Computed values

AgAuTe [Cmcm] by hybrid DFT (HSE06) (remark: doubtful: the step to a band edge, which was taken from another method's bands, may not hold here) -> calculated bandgap 0.00 eV